Calculated properties

melt-quenched amorphous InGaZnO4 (quench rate 3 K/ps), Ga atom (with a share of the trapped electrons; neighbours O at 1.84, 1.89 and 1.90 Å; nearest metal In at 2.60 Å; 2.03 Å from the defect) at an O vacancy holding one H (charge -1; as H on metal; the missing O was bonded to 1 Ga and 3 Zn; nearest metals Zn at 2.0 Å, Ga at 2.0 Å, In at 2.1 Å, Zn at 2.8 Å and Ga at 2.9 Å) | HSE06 ΔSCF on r²SCAN geometries (remark: not checked against measurements; a learned potential made the glass; metals trap two of the electrons, and in HSE06 such forms are almost never as stable as charge +1; without the cell's charged background, about 0.2 eV higher per unit of positive charge) | Ga 2p core-level binding energy shift relative to the Ga average in the defect-free film -0.71 eV